DFT results

| compound | system | theory | remark | A_iso(⁶⁹Ga) [MHz] | Ga-69 dipolar hyperfine constant A_dip (A∥ = A_iso + 2A_dip) [MHz] |
|---|---|---|---|---|---|
| hexagonal GaN | complex of a substitutional zinc impurity at the gallium site and a substitutional manganese impurity at the gallium site, charge +1, spin 1, about Cs symmetry, nucleus: Ga with 4 N at 1.90 to 2.04 Å, 3.22 Å from the atom with the most spin, mean of 2 alike | PBEsol on HSE06 geometries | the isotropic part lacks core polarization | 23.4 | 2.28 |